Computed values

The (100) surface of SrMgSn in Pnma (12.1 Å film) was studied in LDA (remark: doubtful), where its workfunction equals 4.3 eV. Within N12-SX, the (100) face of MgHg4STe4 in I-4m2, #119 (slab thickness = 6.8 Å) is found to have a calculated minimum direct energy gap of 1.317 eV. An As(In)^0 center (site 5 of 6) in In6GaP4As3 in Cm, #8 (42-atom simulation cell) was studied in HSE06, where its calculated largest gap near EF equals 0.307 eV, its calculated HOMO-LUMO energy gap ΔEHL equals 0.307 eV, its total spin moment per cell equals 0.000 Bohr magnetons and its maximum site-projected spin moment equals 0.000 Bohr magnetons. A neutral N vacancy (next to 1 In, 3 Sc and 2 Y) in YSc2InN4 in C2/m (32-atom cell, from the pure elements) was studied in r²SCAN+D3(BJ), where its E_form equals 3.5 eV. NbVC in C2/m, #12 was studied in r²SCAN+D3(BJ)-ATM, where its calculated energy gap equals 0.0 eV. Within HSE06, a neutral Se vacancy (next to 3 Hg and 1 Zn) in HgZnSe2 in Pmn21 (32-atom cell) is found to have a calculated largest gap near EF of 1.640 eV and a calculated HOMO-LUMO energy gap ΔEHL of 1.640 eV. SnGe6 in Imm2, #44 was studied in LDA, where its N(E) within ~0.4 eV of EF equals 0.063 states/eV per atom. Within r²SCAN, the (10-11) surface of Ta2W3Mo2 in R-3m (11.4 Å film) is found to have a workfunction of 3.9 eV. Within r²SCAN, the (100) surface of TaRh2Zn in I4/mmm (8.1 Å film) is found to have a workfunction of 4.6 eV. The (010) surface of MnCoGe in Pnma (3.7 Å film) was studied in r²SCAN, where its N(E) within ~0.2 eV of EF equals 0.446 states/eV per atom, its spin polarization P close to the Fermi level equals -21.38 % and its maximum site-projected spin moment equals 3.827 Bohr magnetons. The (110) face of IrCo2Al in P4/mmm, #123 (slab thickness = 9.2 Å) was studied in HSE06, where its net magnetization equals 1.1 Bohr magnetons per atom. An O(i)^0 center in Pt3AuZn2 in P4/mmm, #123 (24-atom host supercell, chemical potentials taken from the elemental phases) was studied in PBEsol, where its E_form equals 2.2 eV. Within r²SCAN, a P(Ge) center in Si2GeSn in Ama2, #40 (site fraction 1/8) is found to have a cell length a of 4.042 Å, a lattice parameter b of 11.57 Å, a length of lattice vector c of 8.235 Å, a ⟨dNN⟩ (dopant site, 4-fold coordination) of 2.464 Å and a relative variation of the volume per atom of -0.508 %. Within LDA, a free-standing 2D crystal of tolbachite (copper(II) chloride) in C2/m, #12 (2 layers thick) is found to have an electron affinity (EA) of 6.5 eV. Within r²SCAN+rVV10, a neutral Br vacancy (site 1 of 2) in Rb4AuBr3 in Cmmm (32-atom cell) is found to have a total spin moment per cell of 1 Bohr magnetons and a maximum site-projected spin moment of 0.024 Bohr magnetons. Within PBEsol, Pt substituting for Rh (12-fold site) in LaRh6Sn4 in P-6m2 (1 in 18) is found to have a N(E) within ~0.4 eV of EF of 0.480 states/eV per atom.